First-principles data

Formula, Space group, Theory, "Energy of mixing ΔE_mix (reference states: PbSnSSe and PbSnSTe, both in space group R3m) [meV per atom]"
Pb3Sn3S3Te2Se, Cm, r2SCAN+rVV10, 4.245